First-principles data

ScIn2GaAl2N6 (Cm, no. 8); DFT (PBEsol); mean electron mass 0.22 m_e
In3AlO6 (Cm, no. 8); DFT (PBEsol); mean electron mass 0.19 m_e